DFT results

Task: estimate the r²SCAN+rVV10 with HSE06 band edges result for Sr4As2O(001) (I4/mmm) grown on AlF3(01-12) (R-3c).
Answer: VBO (film relative to the substrate) 8.97 eV and CBO (film relative to the substrate) -0.03 eV

Task: estimate the HSE06 result for F-43m BeTe(100) on I-42d ZnSnP2(100), fit 2 (remark: not checked against measurements).
Answer: VBO (film relative to the substrate) -0.22 eV and CBO (film relative to the substrate) 0.43 eV